Calculated properties

We ran r2SCAN meta-GGA on Cs2HfMo3O12 [C2/c] and found that its energy separation ΔE to the next valence band is 0.00 eV. When triclinic ZnInGaTe3S [P1] is calculated with r2SCAN+rVV10, the energy separation ΔE to the next valence band is 0.02 eV. We ran r2SCAN meta-GGA on rhombohedral K2PbZr3O8 [R3m] and found that its energy separation ΔE to the next valence band is 0.42 eV. We ran r2SCAN+rVV10 on orthorhombic NaTh2P3 [Immm] and found that its energy separation ΔE to the next valence band is 0.04 eV. We ran r2SCAN+rVV10 on trigonal RaSr2Bi2 [P-3m1] and found that its energy separation ΔE to the next valence band is 0.15 eV. We ran r2SCAN+rVV10 on orthorhombic K2Hg3Sn2S8 [Aea2] and found that its energy separation ΔE to the next valence band is 0.00 eV. We ran r2SCAN+rVV10 on rhombohedral NaBi2PaS6 [R3] and found that its energy separation ΔE to the next valence band is 0.18 eV. We ran r2SCAN+rVV10 on Tl2AgAlCl6 [P-3m1] and found that its energy separation ΔE to the next valence band is 0.00 eV. We ran r2SCAN meta-GGA on LaYO2Se [P21/m] and found that its energy separation ΔE to the next valence band is 0.27 eV. We ran r2SCAN meta-GGA on rhombohedral Ca3UO6 [R-3] and found that its energy separation ΔE to the next valence band is 0.00 eV. We ran r2SCAN meta-GGA on orthorhombic CsZnTiOF5 [Imma] and found that its energy separation ΔE to the next valence band is 0.00 eV. When C12H9ClN2O2Ru [P-1] is calculated with r2SCAN+rVV10, the energy separation ΔE to the next valence band is 0.00 eV.